First-principles data

PET-OMat-S (machine-learned potential) predicts that MgCo₃Al₂ in P4/mmm has a compression modulus of 139 GPa.